DFT results

body-centered cubic Sn
functional: r2SCAN meta-GGA
remark: elastically unstable
density: 7.35 g/cc
experimental value: Sn (I41/amd): density 7.287 g/cm³ (298 K)

Sr2BiFeO6 (I4/m)
functional: r²SCAN+U
density: 6.73 g/cc